Computed values

Formula & Symmetry & experimental value & Theory & r2SCAN electronic dielectric constant \\
\hline
PbGaF₅ & P2₁2₁2₁ & - & DFT-r2SCAN & 2.80 \\
V₂O₅ & C2/m & V2O5 (Pmmn): electronic permittivity 4 & DFT-r2SCAN & 4.64 \\
AlTe & C2/m & - & DFT-r2SCAN & 7.08 \\
SrLa₂TaS₆Cl & P2₁ & - & DFT-r2SCAN & 5.65 \\
Ba2SiS4 & P21/m & - & DFT-r2SCAN & 4.52 \\
Tl₂CuTaTe₄ & C2/c & - & DFT-r2SCAN & 9.65 \\
ZnH(OH) & P2₁ & - & DFT-r2SCAN & 2.97 \\
CsCdThPSe2 & Cmcm & - & DFT-r2SCAN & 6.09 \\
Sb2O3 & Pccn & - & DFT-r2SCAN & 4.71 \\
CaCu₂ZrO₄ & P2/c & - & DFT-r2SCAN & 4.84 \\
CuGaSiTe2Se2 & C2 & - & DFT-r2SCAN & 8.91 \\
LiBaSr₂CuSc₂O₅Te₂ & I4̄m2 & - & DFT-r2SCAN & 5.41 \\